First-principles data

Crystal	Symmetry	Case	Theory	Result	measured
Al2O3	R3m	-	N12-SX	computed smallest valence-to-conduction band gap at the same k-point 6.590 eV	Al2O3 (α (sapphire), R-3c): band gap = 8.8 eV
rhombohedral Ge7Si	R3m	-	PBEsol	computed smallest valence-to-conduction band gap at the same k-point 0.164 eV	-
ferroelectric LiTaO3	R3c	-3% uniaxial strain along [0001]	DD-PBE0	computed smallest valence-to-conduction band gap at the same k-point 5.884 eV	unstrained LiTaO3 (R3c): smallest direct gap = 4.9 eV (298 K)
CrVO4-type indium vanadate	-	-	SCAN+rVV10	computed smallest valence-to-conduction band gap at the same k-point 3.507 eV	-
orthorhombic SnGeSi6	Pmm2	at 1 gigapascals	ωB97X	computed smallest valence-to-conduction band gap at the same k-point 5.214 eV	-
rhombohedral AgAsSe2	R3m	-	HSE06	computed smallest valence-to-conduction band gap at the same k-point 1.060 eV	AgAsSe2 (rocksalt (B1), Fm-3m): band gap = 0.9 eV
monoclinic RbSiH2	C2	-	HSE06	computed smallest valence-to-conduction band gap at the same k-point 2.983 eV; directional harmonic mean hole mass ⟨1/mh*⟩⁻¹ 2.112 mₑ; isotropic shear modulus μ (Hill approximation) 3.48 GPa; modulus of elasticity (Hill average) 9.28 GPa; Poisson's ratio (Voigt–Reuss–Hill average) 0.334; longitudinal sound speed in the polycrystalline material 2.679 km s⁻¹	-
monoclinic Y3Ag4InS8	C2/m	-	HSE06	computed smallest valence-to-conduction band gap at the same k-point 2.034 eV	-
elpasolite Cs2KInF6	Fm-3m	-	HSE06	computed smallest valence-to-conduction band gap at the same k-point 7.884 eV	-
trigonal InAl2N3	P3m1	-	HSE06	computed smallest valence-to-conduction band gap at the same k-point 2.322 eV	-
rhombohedral Pb3Bi2Se6	R-3m	-	HSE06	computed smallest valence-to-conduction band gap at the same k-point 0.878 eV	-
cubic HfPdGe	F-43m	-	HSE06	computed smallest valence-to-conduction band gap at the same k-point 2.048 eV	-